Simulation summary

GGA-PBEsol gives RbYS2 in R-3m (remark: doubtful: it includes the strain energy of another functional's geometry) a ΔEf of -1.92 eV atom⁻¹. DFT-LDA gives the (100) SiC surface in C2/m, No. 12 (5.0 Å thick) (remark: doubtful) a work function φ of 4.73 eV. Measurements on SiC (hexagonal, P63mc) find a work function of 4.4 eV (300 K). GGA-PBEsol predicts that the (110) YInN2 surface in P4/mmm, No. 123 (4.8 Å thick) has a mean distance to the closest neighbouring atom of 2.267 Å, a film thickness measured between the outermost atomic centers of 2.441 Å and a closest atom–atom distance of 2.249 Å. DFT-LDA predicts that Ge2Bi3SbTe8 in Pm has a theoretical bandgap of 0.39 eV.